Computed values

Compound; Case; Functional; Remark; Hf-177 isotropic HFCC [MHz]; ¹⁷⁷Hf anisotropic hyperfine parameter b (A∥ = a + 2b) [MHz]
ferroelectric orthorhombic HfO₂; La–Zr defect pair (La_Hf–Zr_Hf), charge 0, spin 1/2, about C1 symmetry, nucleus: Hf with 7 O at 2.02 to 2.25 Å, 2.1 Å from the atom with the most spin; r²SCAN on HSE06 geometries; "a lower, rearranged state exists; the electron may be partly the host's own; the isotropic part lacks core polarization"; -21.5; -0.82